formula	theory	remark	result
Y3Tl/amorphous HfSiO4 interface	r2SCAN meta-GGA	a learned potential made the glass	vacuum work function of the separated metal slab 2.864 eV
Sb(0001) on a hexagonal NbN(10-11) substrate	r2SCAN+rVV10	-	work of separation (WoS) 2.22 J m⁻²; minimum atom–atom distance between film and substrate 2.88 Å; Φ(film) − Φ(substrate) 0.84 eV